DFT results

ordered In<sub>4</sub>GeSb<sub>2</sub>Se<sub>0.5</sub>S<sub>0.5</sub> (Amm2, orthorhombic) by hybrid DFT (HSE06) (remark: doubtful: it includes the strain energy of another functional's geometry) -> excess enthalpy over a mechanical mixture of I-42m In<sub>4</sub>GeSb<sub>2</sub>Se and I-42m In<sub>4</sub>GeSb<sub>2</sub>S 0.883 meV per atom